Simulation summary

Mn2FePtNi2 (space group P4mm); MACE-MPA-0 (machine-learned potential); bulk modulus B_0: 158 GPa